* interstitial Ir in amorphous TiO2, Fermi energy at midgap: PBEsol on r2SCAN geometries (remark: not checked against measurements; a learned potential made the glass) most stable charge state 3 e
* the gas-phase protolysis GeH2Cl2 + H2 → GeH3Cl + HCl: ωB97X-D3(BJ) Ge-Cl distance (reacting bond in the first reactant) 2.14 Å, Ge-Cl Mayer bond order (reacting bond in the first reactant) 1.05, Hirshfeld charge on the Ge in the first reactant 0.38 e, H-H distance (reacting bond in the second reactant) 0.76 Å, H-H Mayer bond order (reacting bond in the second reactant) 1.00